Computed values

According to PBEsol, ordered Ge-for-Ru substitution (1 per 16 Ru sites) in elemental ruthenium (P6_3/mmc) (charge-neutral Ru15Ge cell with P-6m2 symmetry) has a mean lattice constant a (of the host's cell) of 2.696 Å and a mean lattice constant c (of the host's cell) of 4.254 Å.
At the r2SCAN level, ordered Ir-for-Cu substitution (1 per 16 Cu sites) in copper (Fm-3m) (neutral Cu15Ir cell, space group Im-3m) shows a mean lattice constant a (of the host's cell) of 3.596 Å.
According to r2SCAN, an ordered alloy with Mn on 1 of 16 W sites in W (Im-3m) (neutral W15Mn cell of symmetry Pm-3m) has a mean lattice constant a (of the host's cell) of 3.157 Å and a magnetic moment of Mn of 3.01 μB.